crystal & space group & functional & remark & result \\
\hline
Zn$_3$CdBi$_2$P$_2$N$_8$ & P1 & SG4 & doubtful & m$_h$* (harmonic average over directions) 0.562 m₀ \\
NiCuIn & F$\bar{4}$3m & WC & - & atomic volume 16.0 A^3/atom \\